DFT results

A vacancy of La in hexagonal La2O3 (P-3m1) (net spin 1 μB at charge -2 and 0 μB at charge -3) was studied in HSE06 hybrid DFT (remark: one charge is never the lowest (negative U); from an extrapolated curve; such values missed their lab check), where its E(q = -2, Req of q = -3) − E(q = -2, Req of q = -2) equals 1.18 eV and its Huang-Rhys parameter for charge state -2, from the relaxed geometry of charge state -3 equals 45.
Within HSE06 on r²SCAN geometries, an O atom (neighbours Ga at 1.86 Å (which has 4 O), Zn at 1.95 Å (4 O), Zn at 2.06 Å (4 O), Zn at 2.25 Å (5 O); 2.39 Å from the defect) at interstitial H (charge 0; as H on metal; nearest metals Zn at 1.8 Å, Ga at 2.8 Å, Zn at 2.9 Å, Zn at 3.0 Å and Zn at 3.2 Å) in amorphous In-Ga-Zn oxide (In:Ga:Zn = 1:3:6) (remark: a learned potential made the glass; the structure isn't a minimum in HSE06; this form is never the stable one in HSE06) is found to have a site-projected s spin magnetisation (PAW sphere) of 0.002 electrons and a np↑ − np↓ within the atomic PAW sphere of 0.048 electrons.